First-principles data

When SrAg2Te2 (space group Pnma) is calculated with r2SCAN+rVV10, the formation energy is -0.82 eV/atom.